r2SCAN run on amorphous Ga-Zn oxide (Ga:Zn = 1:5), Ga atom (with a share of the trapped electrons; neighbours O at 1.83, 1.88 and 1.97 Å; nearest metal Ga at 2.42 Å; 1.53 Å from the defect) at an O vacancy (charge 0; the missing O was bonded to 2 Ga and 1 Zn; nearest metals Ga at 1.3 Å, Ga at 1.5 Å, Zn at 2.6 Å, Zn at 3.1 Å and Zn at 3.1 Å) (remark: a learned potential made the glass) finished: gain of s electrons in the atom's sphere (relative to the same atom without the defect) = 0.08